First-principles data

Within r2SCAN, AgSe (No. 186) is found to have a volume of 25.6 Å3/atom.